Computed values

- the gas-phase reaction AlH2(OtBu) → AlH2 + OtBu: PBE0-D3(BJ) Al-O distance to the leaving ligand in the reactant 1.685 Å, total Wiberg-Mayer bond order to the leaving ligand 0.85, relaxed force constant of the bond that breaks 400 N/m, Bader charge on the leaving ligand in the reactant -0.84 e, electronic dissociation energy to unrelaxed fragments 481 kJ/mol